* IrPtSnSiSb in P21/c: r2SCAN+rVV10 magnetization M 0.0 μ_B/atom
* Co2BaN2 in P-3m1, No. 164: r²SCAN magnetization M 0.0 μ_B/atom
* phosphorus pentasulfide (P2S5) in C2, No. 5: rVV10 magnetization M 0.0 μ_B/atom
* GeV3OS4 in Pm, No. 6: r2SCAN+rVV10 magnetization M 0.0 μ_B/atom
* Be2Sc2C2S in R-3m, No. 166: r²SCAN magnetization M 0.0 μ_B/atom
* NiBBi in P4/nmm: r2SCAN+rVV10 magnetization M 0.0 μ_B/atom
* Au3CuPt2La3 in P-62m, No. 189: r²SCAN magnetization M 0.0 μ_B/atom
* NiCo3S4 in P-42m: r2SCAN+rVV10 (remark: the magnetic order is undecided) magnetization M 0.0 μ_B/atom
* GaBa2K2Ge2 in R-3m, No. 166: r²SCAN magnetization M 0.0 μ_B/atom
* Ni2WV in I-4m2, No. 119: r²SCAN magnetization M 0.7 μ_B/atom
* CrMnZnTe3 in Imm2, No. 44: r2SCAN+rVV10 magnetization M 0.7 μ_B/atom
* FeYCaO4 in P4/nmm, No. 129: r2SCAN+U magnetization M 0.0 μ_B/atom
* Sc2SnO4 in Immm: r2SCAN+rVV10 magnetization M 0.0 μ_B/atom
* RuSr2O6I in P4/nmm, No. 129: r²SCAN (remark: the magnetic order is undecided) magnetization M 0.1 μ_B/atom
* ScSr2O3 in Immm, No. 71: r²SCAN magnetization M 0.0 μ_B/atom
* Bi4Sn3Ba3 in Cmmm, No. 65: r²SCAN magnetization M 0.0 μ_B/atom
* magnesium hafnate (MgHfO3) in R-3, No. 148: r²SCAN magnetization M 0.0 μ_B/atom
* VLa2Te5 in P1, No. 1: r2SCAN+rVV10 magnetization M 0.0 μ_B/atom
* Mn4ScC3 in P4/mmm, No. 123: r²SCAN magnetization M 1.0 μ_B/atom
* R8 germanium: r²SCAN magnetization M 0.0 μ_B/atom
* TaHfLuLiO5N in P21, No. 4: r²SCAN magnetization M 0.0 μ_B/atom
* AlO4N in P21, No. 4: r²SCAN magnetization M 0.0 μ_B/atom
* ZrGaAuO4 in Cm, No. 8: r²SCAN magnetization M 0.0 μ_B/atom
* RuAlBiTe5 in Cm, No. 8: r2SCAN+rVV10 magnetization M 0.0 μ_B/atom